NbCrC2 (P4/mmm) / PBEsol+SOC / total magnetic moment per atom 0.43 μ_B/atom
Ga5Mn2Ti (I4/mmm) / PBEsol+SOC / total magnetic moment per atom 0.59 μ_B/atom